We ran r2SCAN meta-GGA on In4Al2PSb5 [P3m1] and found that its calculated band gap is 0.00 eV.

We ran r2SCAN meta-GGA on Ga4PBiSb2 [R3m] and found that its D(E) averaged from about 0.2 eV below to about 0.2 eV above EF is 0.055 states/eV per atom.

We ran DFT (PBEsol) on Ga3AlPAs3 [Pmm2] (uniaxial [010] strain of +1.5%, laterally clamped) (remark: without LO-TO splitting) and found that its top zone-centre optical mode is 407 cm^-1.

We ran DFT (PBEsol) on Ga2Al2N3Sb [Cmm2] and found that its atomic volume is 14.5 Å³ per atom.

We ran optB88-vdW on ZrSiNbN3 [P3m1] and found that its D(E) averaged from about 0.2 eV below to about 0.2 eV above EF is 0.283 states/eV per atom.

When Rb4SSe [P4/mmm] is calculated with PET-MAD-S 1.6+D3(BJ) (machine-learned potential), the K0 is 17 GPa.

We ran r2SCAN meta-GGA on BaCa2Al [P4/mmm] and found that its mass density is 2.643 g/cm³, its nearest-neighbor distance averaged over all atoms is 3.400 angstrom, its unit cell dimension a is 3.830 angstrom, its cell length c is 10.47 angstrom and its mean distance between the aluminum site and the 8 closest atoms is 3.256 angstrom.

When Rh5Ru [P4/mmm] is calculated with r2SCAN meta-GGA, the E_form is 0.01 eV per atom.